Computed values

a single gas-phase pair of neutral Os and Pb atoms (in the lowest electronic state located) was studied in scalar-relativistic r2SCAN, where its energy of the HOMO with the atoms 1.6 Å apart equals -4.74 eV, its energy of the HOMO with the atoms 1.8 Å apart equals -4.78 eV, its energy of the HOMO with the atoms 2 Å apart equals -4.78 eV, its energy of the HOMO with the atoms 2.2 Å apart equals -4.52 eV and its energy of the HOMO with the atoms 2.4 Å apart equals -4.38 eV.
a single gas-phase pair of neutral O and Ti atoms (in the lowest electronic state located) was studied in scalar-relativistic r2SCAN, where its energy of the HOMO with the atoms 0.125 Å apart equals -4.58 eV, its energy of the HOMO with the atoms 0.15 Å apart equals -4.77 eV, its energy of the HOMO with the atoms 0.2 Å apart equals -4.98 eV, its energy of the HOMO with the atoms 0.25 Å apart equals -5.11 eV, its energy of the HOMO with the atoms 0.3 Å apart equals -4.01 eV and its energy of the HOMO with the atoms 0.35 Å apart equals -2.36 eV.
a single gas-phase pair of neutral Si and Hf atoms (in the lowest electronic state located) was studied in scalar-relativistic r2SCAN, where its energy of the HOMO with the atoms 0.25 Å apart equals -4.81 eV, its energy of the HOMO with the atoms 0.3 Å apart equals -5.28 eV, its energy of the HOMO with the atoms 0.35 Å apart equals -5.10 eV, its energy of the HOMO with the atoms 0.4 Å apart equals -4.57 eV, its energy of the HOMO with the atoms 0.45 Å apart equals -4.02 eV and its energy of the HOMO with the atoms 0.5 Å apart equals -4.02 eV.
a single gas-phase pair of neutral La and W atoms (in the lowest electronic state located) was studied in scalar-relativistic r2SCAN, where its energy of the HOMO with the atoms 0.4 Å apart equals -3.65 eV, its energy of the HOMO with the atoms 0.45 Å apart equals -2.76 eV, its energy of the HOMO with the atoms 0.5 Å apart equals -2.54 eV, its energy of the HOMO with the atoms 0.6 Å apart equals -1.74 eV, its energy of the HOMO with the atoms 0.7 Å apart equals -3.88 eV and its energy of the HOMO with the atoms 0.8 Å apart equals -2.83 eV.
Within scalar-relativistic r2SCAN, a single gas-phase pair of neutral He and Pd atoms (in the lowest electronic state located) is found to have an energy of the HOMO with the atoms 0.3 Å apart of -5.62 eV, an energy of the HOMO with the atoms 0.35 Å apart of -5.65 eV, an energy of the HOMO with the atoms 0.4 Å apart of -5.69 eV, an energy of the HOMO with the atoms 0.45 Å apart of -5.75 eV, an energy of the HOMO with the atoms 0.5 Å apart of -5.80 eV and an energy of the HOMO with the atoms 0.6 Å apart of -5.87 eV.
a single gas-phase pair of neutral C and Pd atoms (in the lowest electronic state located) was studied in scalar-relativistic r2SCAN, where its energy of the HOMO with the atoms 0.15 Å apart equals -6.05 eV, its energy of the HOMO with the atoms 0.2 Å apart equals -4.23 eV, its energy of the HOMO with the atoms 0.25 Å apart equals -4.19 eV, its energy of the HOMO with the atoms 0.3 Å apart equals -4.23 eV, its energy of the HOMO with the atoms 0.35 Å apart equals -4.41 eV and its energy of the HOMO with the atoms 0.4 Å apart equals -4.56 eV.
Within scalar-relativistic r2SCAN, an isolated pair of neutral He and Sn atoms (lowest electronic state found) is found to have an energy of the HOMO with the atoms 0.35 Å apart of -6.28 eV, an energy of the HOMO with the atoms 0.4 Å apart of -6.30 eV, an energy of the HOMO with the atoms 0.45 Å apart of -6.33 eV, an energy of the HOMO with the atoms 0.5 Å apart of -6.32 eV, an energy of the HOMO with the atoms 0.6 Å apart of -6.15 eV and an energy of the HOMO with the atoms 0.7 Å apart of -5.82 eV.
Within scalar-relativistic r2SCAN, an isolated pair of neutral Ca and Cd atoms (lowest electronic state found) is found to have an energy of the HOMO with the atoms 2 Å apart of -3.35 eV, an energy of the HOMO with the atoms 2.2 Å apart of -3.16 eV, an energy of the HOMO with the atoms 2.4 Å apart of -2.98 eV, an energy of the HOMO with the atoms 2.6 Å apart of -3.35 eV, an energy of the HOMO with the atoms 2.8 Å apart of -3.41 eV and an energy of the HOMO with the atoms 3 Å apart of -3.48 eV.
Within scalar-relativistic r2SCAN, a single gas-phase pair of neutral He and V atoms (in the lowest electronic state located) is found to have an energy of the HOMO with the atoms 2 Å apart of -2.80 eV, an energy of the HOMO with the atoms 2.2 Å apart of -2.80 eV and an energy of the HOMO with the atoms 2.4 Å apart of -2.80 eV.
Within scalar-relativistic r2SCAN, a single gas-phase pair of neutral Br and Lu atoms (in the lowest electronic state located) is found to have an energy of the HOMO with the atoms 0.8 Å apart of -2.99 eV, an energy of the HOMO with the atoms 0.9 Å apart of -3.67 eV, an energy of the HOMO with the atoms 1 Å apart of -3.97 eV, an energy of the HOMO with the atoms 1.1 Å apart of -3.62 eV, an energy of the HOMO with the atoms 1.2 Å apart of -3.71 eV and an energy of the HOMO with the atoms 1.3 Å apart of -3.75 eV.
a single gas-phase pair of neutral Si and P atoms (in the lowest electronic state located) was studied in scalar-relativistic r2SCAN, where its energy of the HOMO with the atoms 0.125 Å apart equals -4.38 eV, its energy of the HOMO with the atoms 0.15 Å apart equals -4.88 eV, its energy of the HOMO with the atoms 0.2 Å apart equals -5.64 eV, its energy of the HOMO with the atoms 0.25 Å apart equals -5.88 eV, its energy of the HOMO with the atoms 0.3 Å apart equals -5.07 eV and its energy of the HOMO with the atoms 0.35 Å apart equals -6.64 eV.
Within scalar-relativistic r2SCAN, a single gas-phase pair of neutral Ar and As atoms (in the lowest electronic state located) is found to have an energy of the HOMO with the atoms 1.8 Å apart of -3.85 eV, an energy of the HOMO with the atoms 2 Å apart of -4.01 eV, an energy of the HOMO with the atoms 2.2 Å apart of -4.16 eV, an energy of the HOMO with the atoms 2.4 Å apart of -4.52 eV, an energy of the HOMO with the atoms 2.6 Å apart of -5.12 eV and an energy of the HOMO with the atoms 2.8 Å apart of -5.55 eV.
Within scalar-relativistic r2SCAN, an isolated pair of neutral Ba and Ta atoms (lowest electronic state found) is found to have an energy of the HOMO with the atoms 1.5 Å apart of -2.96 eV, an energy of the HOMO with the atoms 1.6 Å apart of -2.94 eV, an energy of the HOMO with the atoms 1.8 Å apart of -2.80 eV, an energy of the HOMO with the atoms 2 Å apart of -3.19 eV, an energy of the HOMO with the atoms 2.2 Å apart of -3.25 eV and an energy of the HOMO with the atoms 2.4 Å apart of -3.01 eV.
an isolated pair of neutral Ga and Te atoms (lowest electronic state found) was studied in scalar-relativistic r2SCAN, where its energy of the HOMO with the atoms 0.8 Å apart equals -2.03 eV, its energy of the HOMO with the atoms 0.9 Å apart equals -2.25 eV, its energy of the HOMO with the atoms 1 Å apart equals -2.66 eV, its energy of the HOMO with the atoms 1.1 Å apart equals -3.14 eV, its energy of the HOMO with the atoms 1.2 Å apart equals -3.61 eV and its energy of the HOMO with the atoms 1.3 Å apart equals -4.05 eV.
Within scalar-relativistic r2SCAN, a single gas-phase pair of neutral Sc and Ag atoms (in the lowest electronic state located) is found to have an energy of the HOMO with the atoms 0.25 Å apart of -4.06 eV, an energy of the HOMO with the atoms 0.3 Å apart of -6.93 eV, an energy of the HOMO with the atoms 0.35 Å apart of -6.26 eV, an energy of the HOMO with the atoms 0.4 Å apart of -4.24 eV, an energy of the HOMO with the atoms 0.45 Å apart of -1.79 eV and an energy of the HOMO with the atoms 0.5 Å apart of -2.56 eV.
Within scalar-relativistic r2SCAN, a single gas-phase pair of neutral Si and Pb atoms (in the lowest electronic state located) is found to have an energy of the HOMO with the atoms 0.6 Å apart of -2.12 eV, an energy of the HOMO with the atoms 0.7 Å apart of -3.58 eV, an energy of the HOMO with the atoms 0.8 Å apart of -6.53 eV, an energy of the HOMO with the atoms 0.9 Å apart of -7.62 eV, an energy of the HOMO with the atoms 1 Å apart of -7.09 eV and an energy of the HOMO with the atoms 1.1 Å apart of -6.78 eV.
Within scalar-relativistic r2SCAN, an isolated neutral Mn–Mn atom pair (in the lowest electronic state located) is found to have an energy of the HOMO with the atoms 1.8 Å apart of -3.01 eV, an energy of the HOMO with the atoms 2 Å apart of -3.70 eV, an energy of the HOMO with the atoms 2.2 Å apart of -4.02 eV and an energy of the HOMO with the atoms 2.4 Å apart of -3.51 eV.
a single gas-phase pair of neutral Ta and W atoms (in the lowest electronic state located) was studied in scalar-relativistic r2SCAN, where its energy of the HOMO with the atoms 0.45 Å apart equals -3.21 eV, its energy of the HOMO with the atoms 0.5 Å apart equals -2.93 eV, its energy of the HOMO with the atoms 0.6 Å apart equals -1.74 eV, its energy of the HOMO with the atoms 0.7 Å apart equals -1.81 eV, its energy of the HOMO with the atoms 0.8 Å apart equals -2.44 eV and its energy of the HOMO with the atoms 0.9 Å apart equals -2.69 eV.
Within scalar-relativistic r2SCAN, an isolated pair of neutral Zn and Ge atoms (lowest electronic state found) is found to have an energy of the HOMO with the atoms 0.6 Å apart of -7.20 eV, an energy of the HOMO with the atoms 0.7 Å apart of -7.14 eV, an energy of the HOMO with the atoms 0.8 Å apart of -7.57 eV, an energy of the HOMO with the atoms 0.9 Å apart of -5.89 eV, an energy of the HOMO with the atoms 1 Å apart of -5.45 eV and an energy of the HOMO with the atoms 1.1 Å apart of -5.52 eV.
Within scalar-relativistic r2SCAN, a single gas-phase pair of neutral Ca and Pd atoms (in the lowest electronic state located) is found to have an energy of the HOMO with the atoms 0.6 Å apart of -3.05 eV, an energy of the HOMO with the atoms 0.7 Å apart of -3.71 eV, an energy of the HOMO with the atoms 0.8 Å apart of -3.90 eV, an energy of the HOMO with the atoms 0.9 Å apart of -3.90 eV, an energy of the HOMO with the atoms 1 Å apart of -3.75 eV and an energy of the HOMO with the atoms 1.1 Å apart of -3.57 eV.
an isolated pair of neutral In and Cs atoms (lowest electronic state found) was studied in scalar-relativistic r2SCAN, where its energy of the HOMO with the atoms 1.4 Å apart equals -3.38 eV, its energy of the HOMO with the atoms 1.5 Å apart equals -3.35 eV, its energy of the HOMO with the atoms 1.6 Å apart equals -3.31 eV, its energy of the HOMO with the atoms 1.8 Å apart equals -3.18 eV, its energy of the HOMO with the atoms 2 Å apart equals -3.04 eV and its energy of the HOMO with the atoms 2.2 Å apart equals -2.90 eV.
a single gas-phase pair of neutral Ca and Tc atoms (in the lowest electronic state located) was studied in scalar-relativistic r2SCAN, where its energy of the HOMO with the atoms 1.2 Å apart equals -4.79 eV, its energy of the HOMO with the atoms 1.3 Å apart equals -4.38 eV, its energy of the HOMO with the atoms 1.4 Å apart equals -3.63 eV, its energy of the HOMO with the atoms 1.5 Å apart equals -3.11 eV, its energy of the HOMO with the atoms 1.6 Å apart equals -2.76 eV and its energy of the HOMO with the atoms 1.8 Å apart equals -3.31 eV.
Within scalar-relativistic r2SCAN, a single gas-phase pair of neutral Cs and Lu atoms (in the lowest electronic state located) is found to have an energy of the HOMO with the atoms 0.4 Å apart of -4.74 eV, an energy of the HOMO with the atoms 0.45 Å apart of -4.41 eV, an energy of the HOMO with the atoms 0.5 Å apart of -2.00 eV, an energy of the HOMO with the atoms 0.6 Å apart of -2.03 eV, an energy of the HOMO with the atoms 0.7 Å apart of -3.82 eV and an energy of the HOMO with the atoms 0.8 Å apart of -3.68 eV.
Within scalar-relativistic r2SCAN, a single gas-phase pair of neutral H and Hg atoms (in the lowest electronic state located) is found to have an energy of the HOMO with the atoms 0.07 Å apart of -2.94 eV, an energy of the HOMO with the atoms 0.1 Å apart of -2.95 eV, an energy of the HOMO with the atoms 0.125 Å apart of -2.96 eV, an energy of the HOMO with the atoms 0.15 Å apart of -2.97 eV, an energy of the HOMO with the atoms 0.2 Å apart of -2.98 eV and an energy of the HOMO with the atoms 0.25 Å apart of -3.00 eV.